Crystal	Space group	System	Theory	Remark	Result
Ti₂MnIr₂NiAl₂	P4̄m2	Pt_Ni center, sublattice concentration 1/4	AM05	-	density of states within about 0.4 eV of the Fermi level 0.446 states/eV per atom
rhombohedral Sb	No. 166	Hf$_\text{Sb}$ defect, 1 out of 54	rev-vdW-DF2	doubtful	density of states within about 0.4 eV of the Fermi level 0.279 states/eV per atom
CsNi2F6	I41/amd	-	PBEsol	-	density of states within about 0.4 eV of the Fermi level 0.342 states/eV per atom; spin polarisation near the Fermi level 17.87 %; largest spin moment on one atom 1.243 μB
Cu3AsS2Se2	Fmm2	-	r²SCAN+rVV10	-	density of states within about 0.4 eV of the Fermi level 0.274 states/eV per atom